Computed values

At the HSE06-D3(BJ) on r²SCAN+rVV10 geometries level, 1L InS (GaSe type) on polar 1L In2S3 (α-In2Se3 type) (1×1 on 1×1 cells, the polar layer strained to fit, the polar layer's dipole away from GaSe-type InS, which lies on its sixfold side) (remark: not checked against measurements) shows an electrostatic potential step (vacuum above minus below) of -1.666 V. According to optB86b-vdW, monolayer SnSe2 on a polar monolayer of α-In2Se3-type In2Te3 (2×2 on √3×√3 cells, rotated by 30°, the polar layer strained to fit, the polar layer's dipole away from SnSe2, which lies on its sixfold side) (remark: not checked against measurements) has an electrostatic potential step (vacuum above minus below) of -0.934 V. At the HSE06-D3(BJ) on r²SCAN+rVV10 geometries level, the SnSe2 monolayer supported on a polar α-In2Se3-like Ga2Se3 monolayer (1×1 on 1×1 cells, the polar layer strained to fit, the polar layer's dipole towards SnSe2, which lies on its fourfold side) (remark: not checked against measurements) shows an electrostatic potential step (vacuum above minus below) of 1.247 V. According to rev-vdW-DF2, monolayer ZrSe2 on a polar monolayer of CuBiP2Se6 (√3×√3 on 1×1 cells, rotated by 30°, the polar layer strained to fit, the polar layer's dipole towards ZrSe2, which lies on its side with the Cu) (remark: not checked against measurements) has an electrostatic potential step (vacuum above minus below) of 0.156 V. At the rev-vdW-DF2 level, monolayer PtSe2 on a polar monolayer of CuBiP2S6 (√3×√3 on 1×1 cells, rotated by 30°, the polar layer strained to fit, the polar layer's dipole away from PtSe2, which lies on its side without the Cu) (remark: not checked against measurements) shows an electrostatic potential step (vacuum above minus below) of -0.326 V.